Calculated properties

Formula	Space group	Case	Functional	Remark	Result
ordered Hf<sub>0.5</sub>Zr<sub>0.5</sub>O<sub>2</sub>	Pc	N<sub>O</sub>, polar orthorhombic phase, Hf and Zr in alternate (001) planes, charge +2, at a 3-fold site of O, C1 symmetry, atom: the defect's N, with 1 O, 1 Hf and 1 Zr as neighbours	DFT-r2SCAN	-	highest local vibrational mode (LVM) frequency with only this atom allowed to move 755 1/cm; single-atom vibrational frequency along the axis of intermediate stiffness with all other atoms frozen 659 1/cm; single-atom vibrational frequency in the softest direction with all other atoms frozen 336 1/cm
Zn monomer on bare RuAl(110)	-	-	RPBE	the same calculation in r2SCAN+rVV10 missed its lab check on barriers	activation energy for adatom hopping along the easiest direction 0.232 eV; activation energy for surface diffusion by hopping, second-lowest-barrier direction 0.548 eV
tetragonal (P42/nmc) Hf<sub>0.5</sub>Zr<sub>0.5</sub>O<sub>2</sub> co-doped with 3.12 at.% Si and 3.12 at.% Ce (cation basis)	-	zero external stress, random alloy modelled by one Hf<sub>15</sub>Zr<sub>15</sub>SiCeO<sub>64</sub> SQS	DFT-PBEsol	not checked against measurements; the tetragonal cell is distorted, and is tetragonal only on average	pseudocubic lattice parameter, shortest axis 5.069 Å; middle pseudocubic lattice parameter 5.069 Å; maximum pseudocubic lattice parameter 5.203 Å
Al(acac)Cl<sub>2</sub>* on Al-terminated Ni<sub>2</sub>Al<sub>3</sub>(10-11)	-	acac: acetylacetonate	rev-vdW-DF2	-	zero-point energy change on adsorption (ΔZPE) -0.04 eV; Bader net charge Q<sub>ads</sub> -2.32 e; work function change upon adsorption at one adsorbate per 1.93 nm² 0.27 eV; highest harmonic wavenumber of the adsorbate 3054 1/cm
pristine monoclinic ZrO<sub>2</sub>(-111)	-	surface Zr atom (bonded to 6 O, and to Cl of the adsorbate; 0.8 Å below the adsorbate-free surface's top heavy atom; one of 3 alike) beside the adsorbed product of the step SiCl3* → SiCl2* + Cl* (earlier: Si2Cl6 dissociates at its bond to SiCl3; SiCl3 = trichlorosilyl), surface concentration Γ = 0.75 nm⁻²	HSE06 ΔSCF on r²SCAN+rVV10 geometries	its lab check passed, but had no case like this; the product may have lower forms; less sure for a transition metal in a compound	ΔE<sub>B</sub>(Zr 3d5/2) relative to the substrate line -0.12 eV
a shorted capacitor of wurtzite Al0.75Y0.25N (0001) between Zr(0001) electrodes	-	8 cation planes thick, ordered alloy with zigzag chains of the rarer cation, hcp Zr strained to fit the film, single domain	r²SCAN+rVV10	not checked against measurements; an interface reacted	through-thickness strain in the middle of the film relative to bulk strained to the same in-plane lattice 0.3 %
carborundum (SiC)	F-43m	Cu on Si's site at the Si core of the Lomer edge dislocation, Burgers vector 1/2⟨110⟩, line along ⟨110⟩, glide plane (001), core structure: 5/7 ring, one defect per 12.3 Å of line	HSE06 on r²SCAN geometries	the same calculation in r2SCAN missed its lab check in Si; the crystal between the cell's cores is strongly sheared	E<sub>b</sub> to the dislocation (E<sub>b</sub> > 0 attractive), E<sub>F</sub> at midgap, q<sub>core</sub> = -1, q<sub>bulk</sub> = 0 1.24 eV; defect–dislocation binding energy for q = +1, positive for attraction 1.78 eV; defect–dislocation binding energy for q = 0, positive for attraction 1.11 eV; defect–dislocation binding energy for q = -1, positive for attraction 1.51 eV; defect–dislocation binding energy for q = -2, positive for attraction 1.48 eV
Sb-doped Si<sub>3</sub>Ge (P-4m2, 0.521% of Si sites substituted, 1.9×10²⁰ cm⁻³)	-	ordered alloy, neutral dopants (periodic supercell), site neighbored by 2 Si and 2 Ge, pristine r2SCAN lattice, site symmetry mm2, spin-orbit coupling excluded	DFT-r2SCAN	not checked against measurements; another form is close in energy, and other methods may prefer it	energy of the conduction-band valley at fractional position 0.33 along the Γ→Z line relative to the conduction-band minimum, undoped host 0.189 eV; change upon doping in the energy offset from the CBM of the conduction valley at fractional position 0.33 on the path from Γ to Z 0.001 eV
gaseous Y(allyl)3	-	name: tris(allyl)yttrium	binary-encounter-Bethe (BEB) theory on Hartree-Fock orbitals with an ωB97M-V threshold	not checked against measurements	Maxwellian electron-impact ionization rate coefficient at T<sub>e</sub> = 2 eV 1.7e-15 m³/s; Maxwellian electron-impact ionization rate coefficient at T<sub>e</sub> = 3 eV 9.4e-15 m³/s; Maxwellian electron-impact ionization rate coefficient at T<sub>e</sub> = 5 eV 4.7e-14 m³/s; Maxwellian electron-impact ionization rate coefficient at T<sub>e</sub> = 10 eV 2.1e-13 m³/s
initially clean InP(110) after adsorption of 5.4 Br atoms per nm²	-	reaction Br(g) → Br(surface), periodic surface cell, 1.47 nm² in area	HSE06//r²SCAN+rVV10	r2SCAN+rVV10 missed its lab check on metals; a rebuilt layer, which a real surface needn't reach	average reaction energy from zero to this coverage -2.62 eV
interstitial fluorine just below the Ni/Si-terminated (010) surface of NiSi	-	b<a<c axes, F at 1.7 atoms per nm², lowest-energy site in the 0–2.15 Å depth range	rev-vdW-DF2	metastable, as a structure with a displaced host atom lies lower	maximum displacement of the host atoms 1.17 Å; E<sub>strain</sub>(host) 1.72 eV
CH3CH2O adsorbed on Rh(111) precovered with 1.9 (EtCp) per nm²	-	1.57 nm² cell	r²SCAN+rVV10//rev-vdW-DF2	the same calculation in rev-vdW-DF2 missed its lab check on clean surfaces; the slab's lower magnetic state isn't used	formation energy E<sub>f</sub> with respect to gaseous CH<sub>4</sub>, H<sub>2</sub>O and H<sub>2</sub> 1.51 eV
the aqueous cleavage of the Si-O bond of SiF3-OGe(OH)3 (a cluster model of SiGe's oxide) by water (helped by H3PO4)	-	3 further explicit waters, etchant at 1 mol/L, associative path	LC-ωPBE-D3(BJ)/SMD//B3LYP-D4	this method missed its lab check	ΔG of the reactant complex vs. separated reactants (25 °C) 20.3 kJ mol⁻¹
surface-bound AlH<sub>2</sub>(CH<sub>3</sub>) on aluminum-terminated NiAl(100)	-	-	rev-vdW-DF2	this method missed its lab check on binding energies	harmonic Gibbs free energy of adsorption at 10 Pa and 200 °C -1.47 eV; harmonic Gibbs free energy of adsorption at 10 Pa and 300 °C -1.21 eV; harmonic Gibbs free energy of adsorption at 10 Pa and 400 °C -0.96 eV
amorphous In-Ga-O with In:Ga = 1:2	-	O atom (bonded to 2 In and 1 Ga; 2.67 Å from the defect) at interstitial H (charge -1; as H on metal; nearest metals Ga at 1.6 Å, In at 1.9 Å, Ga at 2.9 Å, Ga at 3.3 Å and In at 3.6 Å)	HSE06 on r²SCAN geometries	such values missed their lab check; a learned potential made the glass; usually not the lowest form at this charge	¹⁷O C_Q 4.69 MHz
diamond (carbon)	-	(N<sub>C</sub> + V<sub>C</sub>) complex, total magnetic moment 0 μB for q = +1 and 1 μB for q = 0	DD-r²SCAN	may be a broken-symmetry spin state; such values missed their lab check	relaxation energy in charge state +1, from the equilibrium geometry of charge state 0 0.11 eV; dimensionless Huang–Rhys coupling constant S for the defect relaxing in charge state +1 from its charge 0 geometry 1.2; effective vibrational energy ħΩ of the charge +1 state along the +1/0 configuration coordinate 87 meV; relaxation energy in charge state 0, from the equilibrium geometry of charge state +1 0.12 eV; dimensionless Huang–Rhys coupling constant S for the defect relaxing in charge state 0 from its charge +1 geometry 1.3; effective vibrational energy ħΩ of the charge 0 state along the +1/0 configuration coordinate 94 meV
β-trisilicon tetranitride	-	Hf<sub>Si</sub>, q = -2, defect density 1×10²⁰ cm⁻³, without phonon-carrier scattering, orientational average	PBEsol (partly with r²SCAN force constants) + T-matrix and Boltzmann transport	the same calculation in r2SCAN missed its lab check on dopants that give free carriers; the defect's scattering is probably a little low; this method makes the pure crystal's conductivity far too high	300 K thermal resistivity rise due to defects 18 m K/kW
clean Ir(111) single-crystal surface	-	ordered monolayer of the alcohol C12H26O (R-OH → RO* + ½ H2, R = dodecyl), 1-molecule cell, 5.24 molecules/nm²	optB88-vdW on rev-vdW-DF2 geometries	not checked against measurements; a thicker slab probably binds a little more strongly	monolayer formation energy per molecule from the uncoated substrate and the vapor (negative values favorable) -1.31 eV
monoclinic hafnium dioxide	P2<sub>1</sub>/c	(In<sub>Hf</sub> + Lu<sub>Hf</sub>) complex, charge -1, spin 1/2, about C1 symmetry, nucleus: O with 2 Hf at 2.01 to 2.13 Å and 1 In at 2.11 Å, 2.85 Å from the atom with the most spin	r²SCAN on HSE06 geometries	this charge is never the stable one; in a test radical the isotropic part was over 25% off the all-electron value	¹⁷O A<sub>iso</sub> -8.68 MHz; A<sub>dip</sub>(¹⁷O) (A∥ = A<sub>iso</sub> + 2A_dip) -7.93 MHz
monolayer of WSe2	-	one impact of a neutral 35 eV Ar atom, incident along the normal, aimed at a point 0.1 Å from the highest atom, which is Se, on a line that passes 0.10 Å from Se at the top and 1.81 Å from W 1.7 Å below the top, slab at 0 K	r²SCAN molecular dynamics	not checked against measurements; one trajectory, not a mean	number of lost slab bonds between the atoms that remain, after relaxing 0.00
homogeneous gas-phase silylation step SiBr<sub>4</sub> + SiHCl<sub>3</sub> → SiBr<sub>3</sub>SiCl<sub>3</sub> + HBr	-	-	ωB97M-V//ωB97X-D3(BJ)	not checked against measurements	enthalpy of the singlet transition state relative to the separated reactants at 298 K 284.4 kJ mol⁻¹
C_i defect near the interface of nitrided SiO<sub>2</sub> on the (11-20) face of 4H-SiC	-	0.9 Å from interface 2 inside 4H-SiC, 1 C + 2 Si bonds in charge state +2, 4 Si bonds in charge state -2	HISS	one site in one model; the defect moves or rebonds away from this site; the same calculation in HSE06 missed its lab check	thermodynamic charge-state transition energy (+1/0) measured from the valence band top of 4H-SiC 1.38 eV
α-cristobalite SiO<sub>2</sub>(101) surface with 4.9 single silanol groups per nm²	-	band of the O-H stretch of hydrogen-bonded OH bonded to La and Si (one mode per cell) at the reacting site after the step La-O-H* + HfCl4 → La-O-HfCl3* + HCl (earlier: LaCp3 binds at O-H and loses Cp as CpH, then H2O replaces the grafted group's Cp with OH, releasing CpH (twice)), computational cell 1.6 nm² in area	r²SCAN+rVV10	the product may have lower forms	average interatomic distance in the bonds that stretch 0.998 Å; Cartesian harmonic force constant k coupling the two atoms along their bond 34.2 eV/Å²; HB length (H...O) 1.71 Å
H<sub>3</sub>PO<sub>4</sub> attack on an Al(OH)<sub>2</sub>(H<sub>2</sub>O)-NH<sub>2</sub> cluster representing AlN with Al–N bond rupture in aqueous medium	-	plus 3 explicit H2O, etchant conc. 1 M, route beginning with attachment of the incoming group to the metal	PBE0-D3(BJ)/SMD//B3LYP-D4	this method missed its lab check; includes the metal's uptake of water; the metal may hold too few waters	ΔG of the reactant complex vs. separated reactants (25 °C) -18.7 kJ mol⁻¹; activation free energy from the separated reactants to the first transition state (Al–O bond formation) at 25 °C 8.7 kJ mol⁻¹; intermediate free energy referenced to the free reactants (bond not yet broken, entering group other than water bonded to the metal, 25 °C) -39.1 kJ mol⁻¹; Gibbs free energy ΔG at 25 °C of the second transition state, in which the Al–N bond breaks and H is transferred, referenced to infinitely separated reactants -4.4 kJ mol⁻¹; ΔG of the product complex vs. separated reactants (25 °C) -51.1 kJ mol⁻¹
initially bare Mo(100), then modified (added N: 7.6 per nm²)	-	recoil ejection of N from the surface, kick along the outward normal to the N atom, which has 4 N-Mo bonds to the surface and lies 0.03 Å below the highest atom, 0.79 nm² cell at 0 K	DFT-r2SCAN	this method missed its lab check on differences between elements' cohesive energies	energy to remove a neutral N atom to infinity without relaxation 7.09 eV
ordered Ga<sub>0.75</sub>Al<sub>0.25</sub>P	P-43m	In<sub>Al</sub>, ordered alloy, at the chemical-potential limit that minimizes the defect formation energy, μ_In = 0 eV and μ_Al = -0.74 eV referenced to the elements	r²SCAN with HSE06 band edges	not checked against measurements	defect formation energy at the valence band maximum (q = 0) 0.20 eV; defect formation energy at mid-gap 0.20 eV
polar orthorhombic (Pca21) ZrO2 with Er on 6.25% of the cation sites and compensating vacancies on 1.56% of the O sites	-	(111) film at -2% biaxial strain, one quasi-random Zr30Er2O63 cell, uniform polarization reversal with oxygen crossing the cation planes, through Pbcm	HSE06 on r²SCAN+rVV10 geometries	4f levels left out	theoretical E<sub>gap</sub> (at the transition state) 4.6 eV
bixbyite In2O3	Ia-3	Re on In's site, on the In site with 6 O neighbours at a mean 2.18 Å, net spin 2 μB at charge +2 and 3 μB at charge +1, in a metastable form at charge +2	DFT-HSE06	such barriers missed their lab check, and real ones can be far lower	classical electron capture barrier at charge +2 from the configuration coordinate diagram 0.01 eV; nonradiative electron capture barrier in the Marcus approximation, charge state +2 before capture 0.00 eV
Si	Fd-3m	Te on Si's site at the 90° Shockley partial, Burgers vector 1/6⟨112⟩, line along ⟨110⟩, glide plane (111), core structure: glide set, with the single-period reconstruction, one defect per 15.4 Å of line	DFT-r2SCAN	-	nearest-neighbor distance of Te in bulk, q = +2 2.63 Å; Löwdin charge of Te in the bulk, charge state +2 0.43 e
In-Ga-Zn oxide (amorphous, 1:3:6 metal atomic ratio)	-	Zn atom (bonded to 4 O; 3.66 Å from the defect) at an O vacancy (charge +2; the missing O was bonded to 1 Ga and 3 Zn; nearest metals Zn at 2.0 Å, Zn at 2.1 Å, Zn at 2.1 Å, Ga at 2.5 Å and Zn at 3.2 Å)	DFT-r2SCAN	not checked against measurements; a learned potential made the glass; without the cell's charged background, about 0.2 eV higher per unit of positive charge; with the core hole its sign may differ	ΔE<sub>B</sub>(Zn 1s, initial state) with respect to the pristine-film Zn average 0.27 eV; initial-state chemical shift of the Zn 1s XPS binding energy from the same atom's defect-free value -0.10 eV
bare Cu2O(111)	-	N atom (in C5H8N2; bonded to 3 C; one of 2 alike) of reacted 1,3-dimethylimidazol-2-ylidene (turned into C5H8N2O (with O from the slab, with no bond to the surface)), coverage 0.81 per nm²	r²SCAN ΔSCF on r²SCAN+rVV10 geometries	not checked against measurements; another termination may be more stable; the surface is metastable, as it has a lower form; includes a rearrangement of the slab; other products may be lower; less sure, as electrons probably drifted into a level that the hole pulls down	N 1s CLS relative to N with 3 C neighbors in the gaseous NHC IMe 0.51 eV; final-state (screening) part of the N 1s shift (relative to N bonded to 3 C in gaseous IMe) -1.43 eV
6-atom tin nucleus on the clean RuO<sub>2</sub>(110) surface	-	lowest total energy among the structures sampled, no cluster-surface reaction	r²SCAN+rVV10	this method missed its lab check; a larger cell may hold a lower, longer shape; the slab's magnetism may be an artefact; the flat form isn't level	−E<sub>form</sub> per atom of the adsorbed cluster, relative to isolated adatoms (positive = stable) -0.30 eV; energy required to detach a single atom from the cluster onto the bare surface as an isolated adatom -0.55 eV; per-atom atomization energy of the supported cluster, to free atoms and the bare surface 3.94 eV; fragmentation energy into adsorbed clusters of 3 and 3 atoms -0.34 eV